First-principles data

When the L1₀-ordered AuAg(1 1 0) surface (t_film = 10.3 Å) is calculated with EAM (force field), the specific surface energy is 1.0 J m-2.

We ran r2SCAN on the (100) surface of IrCoGeSi (P21) (13.9 Å film) (remark: doubtful: it includes the strain energy of another functional's geometry) and found that its specific surface energy is 1.7 J m-2.

When rhombohedral LiAgTa2O6 (R32) is calculated with r2SCAN, the polycrystalline shear wave velocity is 3.124 km/s and the Θ_D (elastic) is 459.9 K.

We ran LDA on a (0001) slab of low quartz (SiO2) (t_film = 5.5 Å) (remark: doubtful: it includes the strain energy of another functional's geometry) and found that its specific surface energy is 2.5 J m-2. As measured, SiO2 (quartz, P3121) has a mean surface energy of 0.78 J/m² (powder).

We ran PBE on the orthorhombic HfTaSi(0 1 0) surface (Amm2) (t_film = 3.5 Å) and found that its average nearest-neighbour interatomic distance is 2.641 Å, its slab thickness d between the centres of the outermost atoms is 3.467 Å and its smallest interatomic separation is 2.590 Å.

When a (1 1 0) slab of galena (PbS) (Fm-3m) (t_film = 8.5 Å) is calculated with r2SCAN, the conduction band minimum below the vacuum level is 3.2 eV. As measured, PbS (Fm-3m) has an electron affinity of 4.6 eV (300 K).

We ran PBE on a two-dimensional crystal of WMoS4 and found that its conduction band minimum below the vacuum level is 4.1 eV.

When N substituting for O (site 2 of 6) in Pb3ZrTi2O9 (Pmm2) (1 in 18) is calculated with PBEsol, the calculated maximum bandgap in the neighbourhood of the Fermi energy is 1.877 eV and the calculated E_LUMO − E_HOMO is 0.000 eV.

When the tetragonal PtCuAl4(1 0 1) surface (P4/mmm) (t_film = 10.1 Å) is calculated with PBEsol, the vacuum work function is 4.1 eV.